Simulation summary

crystal & symmetry & functional & remark & result \\
\hline
SiGeS4 & P21 & GLLB-SC & doubtful & directionally averaged hole effective mass (harmonic mean) 1.862 m0 \\
MnRb$_{2}$Br$_{4}$ & I4/mmm, #139 & DFT (PBEsol) & not the ground state & net spin moment 0.7 μB/atom \\